First-principles data

DFT-LDA gives an NbOI2-type monolayer of NbOI2 (at +1% biaxial strain, in a form with the cell's two metals shifted opposite ways, on the polar form's lattice) (remark: not checked against measurements) an energy relative to the polar form of 0.49 meV per 8-atom cell.
DFT-LDA predicts that a monolayer of NbOI$_2$-structured NbOClBr with its Cl above and its Br below (row-wise antipolar order (alternate rows of unit cells flipped), polar-phase lattice constants) (remark: not checked against measurements) has an energy relative to the polar form of 0.1 meV per 8-atom cell.
r²SCAN+rVV10 predicts that NbOI$_2$-type NbOClI monolayer, Cl/I bridge-ordered, metals dimerized across Cl (with the ferroelectric distortion removed, ferroelectric-phase lattice kept) (remark: not checked against measurements) has an energy relative to the polar form of 21.56 meV per 8-atom cell.
DFT (PBEsol) gives an NbOI2-type monolayer of TiOBr2 (in a form with no polar shift, on the polar form's lattice) (remark: not checked against measurements) an energy relative to the polar form of 146.76 meV per 8-atom cell.